InGaZnO4 in the amorphous phase, O atom (bonded to 3 In and 1 Ga at 1.96 to 2.28 Å), quenched, defect-free, sample ID 4 by LAK on r2SCAN geometries (remark: such values missed their lab check; a learned potential made the glass; the sign means little, as η is near 1) → ¹⁷O C_Q -1.60 MHz